First-principles data

compound  space group  case  method  remark  result
GeO$_3$Ti  Amm2  -  GGA-PBEsol  without LO-TO splitting  highest Γ-point phonon frequency 674 cm⁻¹
Fe3Co3Ni4  P3m1  -  r²SCAN  -  electronic density of states near the Fermi level (within about 0.2 eV) 0.832 states/eV per atom; spin polarization around the Fermi energy -68.26 %; highest spin moment of any atom 2.876 Bohr magnetons
N$_2$Zn$_3$  R$\bar{3}$c  -  N12  -  softest optical mode frequency at q = 0 (negative if unstable) 92.16 cm⁻¹
Fe$_2$WZn  P4/mmm  -  PET-OMat-S (machine-learned potential)  doubtful: it relaxed to a cell whose proportions differ from the given one's by over 8%  cell volume per atom 13.2 Å³/atom
Pb$_4$SeSn$_4$Te$_7$  R3m  -  GGA-PBEsol  doubtful: the gap is so narrow that the bands may be inverted  hole conductivity effective mass (directional harmonic mean) 0.070 m_0
Cd3Y4Fe2  P2/m  -  MACE-MPA-0 (machine-learned potential)  -  enthalpy of formation -0.18 eV per atom
Br$_3$FeH$_4$N  P6$_3$  -  r²SCAN  -  enthalpy of formation -0.69 eV per atom
Co$_2$Fe$_5$Pt  R3m  -  HSE  -  cell volume per atom 12.7 Å³/atom
Br$_5$ClCs$_2$Zr  I4mm  -  HSE  -  density 3.865 g/cm3; mean nearest-neighbour distance 2.878 Å; lattice constant a 7.843 Å; cell parameter along the c axis 11.06 Å; mean distance between the cesium site and the 12 closest atoms 3.922 Å
C$_6$H$_{18}$Cr$_2$N$_{12}$  R$\bar{3}$  at 1 gigapascals  DD-RSH-CAM  -  highest spin moment of any atom 3.030 Bohr magnetons
PdSi$_2$Ti  P4/mmm  +2% biaxial strain in (001), no Poisson relaxation  r²SCAN+rVV10  -  electronic density of states near the Fermi level (within about 0.2 eV) 0.477 states/eV per atom; mean carrier speed at the Fermi energy 4.506 10⁵ m/s
Cd$_2$O$_5$U  C2/c  -  HSE  -  theoretical band gap 3.93 eV
IrTaTi$_2$  P4$_2$/mmc  -  BEEF-vdW  -  enthalpy of formation -0.53 eV per atom
HfSn$_3$V$_2$  Cmcm  -  GGA-PBE  -  highest spin moment of any atom 0.000 Bohr magnetons
TiSn3SSe7  Pm  -  MGGAC  doubtful: so small a gap may close between the k-points  median optical transition energy 4.300 eV
Au$_4$Bi$_3$Ga$_3$  P3m1  -  GGA-PBEsol  -  softest optical mode frequency at q = 0 (negative if unstable) 18.45 cm⁻¹
BrLaO$_2$Sr  I4mm  -  GGA-PBEsol  -  Hill shear modulus 11.39 GPa; VRH-averaged elastic modulus E 31.06 GPa; single-crystal elastic constant C11 101.3 GPa; single-crystal elastic constant C12 28.32 GPa; single-crystal elastic constant C13 15.34 GPa
CrSbTi  Pnma  -  GGA-PBEsol  -  density 7.268 g/cm3; mean nearest-neighbour distance 2.628 Å; lattice constant a 6.700 Å; b lattice parameter 3.893 Å; cell parameter along the c axis 7.766 Å; mean distance between the titanium site and the 15 closest atoms 3.114 Å
L12 FePd3  Pm-3m  at 7.5 GPa  DFT-LDA  -  cell volume per atom 13.2 Å³/atom
SrCaPd2Al4Si2  C2  -  PET-OMAD-S (machine-learned potential)  -  cell volume per atom 18.7 Å³/atom
L12 Fe$_3$Ga  -  ε_[110] = +1%, uniaxial  GGA-PBEsol  -  net magnetization 1.74 μ_B/atom
C2H5Cl  P21/c  at 3 GPa  SevenNet-0+D3(BJ) (machine-learned potential)  -  softest optical mode frequency at q = 0 (negative if unstable) 67.93 cm⁻¹
GeO$_5$SnZn  C2/c  -  LAK  doubtful: it includes the strain energy of another functional's geometry  enthalpy of formation -1.91 eV per atom
CSi$_5$Sn$_2$  Cmm2  -  SevenNet-0 (machine-learned potential)  -  Hill shear modulus 30.55 GPa; VRH-averaged elastic modulus E 81.20 GPa; ν (Hill average) 0.329; estimated Vickers hardness (empirical correlation) 4.613 GPa; polycrystalline longitudinal sound velocity 5.507 km s⁻¹; shear sound speed (polycrystalline) 2.780 km s⁻¹
CrSi$_6$V$_2$  C222  -  revTPSS  -  electronic density of states near the Fermi level (within about 0.2 eV) 0.571 states/eV per atom
CrNb$_3$Zr$_2$  R$\bar{3}$m  -  r²SCAN  -  density 7.529 g/cm3; mean nearest-neighbour distance 2.765 Å; lattice constant a 5.626 Å; cell parameter along the c axis 12.39 Å; mean distance between the niobium site and the 12 closest atoms 2.954 Å
PdTa  R$\bar{3}$m  -  HSE  -  theoretical band gap 0.00 eV
I$_3$InK  R$\bar{3}$  -  SCAN  -  enthalpy of formation -1.14 eV per atom
Au$_2$F$_{12}$Mg  P$\bar{4}$m2  at 1.5 gigapascals  PET-OMat-S+D3(BJ) (machine-learned potential)  -  cell volume per atom 14.8 Å³/atom
Ga$_2$SeTe  P6$_3$mc  -  rev-vdW-DF2  without LO-TO splitting  highest Γ-point phonon frequency 285 cm⁻¹
Ge2Se5  C2/m  -  HSE  -  theoretical band gap 1.55 eV
Sr4Au3Sb  I4/mmm  +2% biaxial strain in the (001) plane  BLYP  -  electronic density of states near the Fermi level (within about 0.2 eV) 0.579 states/eV per atom